Computed values

Formula, Symmetry, Case, Theory, Result
wurtzite indium mononitride, P63mc, point defect Al_In, r²SCAN, nearest-neighbor Al-N distance (charge state 0) 1.93 Å; aluminum displacement from the lattice site in the 0 charge state 0.01 Å
alpha-trisilicon tetranitride, P31c, point defect Al_i, HSE, nearest-neighbor Al-N distance (charge state +3) 1.93 Å; nearest-neighbor Al-N distance (charge state +2) 1.98 Å; nearest-neighbor Al-N distance (charge state -2) 1.83 Å; nearest-neighbor Al-N distance (charge state -3) 1.82 Å